Calculated properties

BaSrZr2O6 [Pmm2], [001] axis strained uniaxially by -3%
functional: PBEsol
mean electron effective mass: 0.49 electron masses

Sn2CO6 [C222]
functional: PBEsol
mean electron effective mass: 0.41 electron masses